When Si1 Ta1 Ti1(100) surface (No. 129) (film thickness 10.7 Å) is calculated with r²SCAN+SOC, the E_vac − EF is 4.09 eV.

When a neutral Ti vacancy defect (Vac_Ti) in Ba1 P2 Rh1 Ti1 (No. 119) (calculated in a cell of 25 atoms) is calculated with r²SCAN, the D(E) averaged from about 0.4 eV below to about 0.4 eV above EF is 0.544 states/eV per atom.

When Ag2 Be1 S4 Sn1(100) surface (No. 82) (film thickness 5.6 Å) is calculated with HSE, the specific surface energy is 0.56 J m⁻².

We ran MACE-MPA-0 (machine-learned potential) on BaPdP (I41md) and found that its B0 is 63 GPa.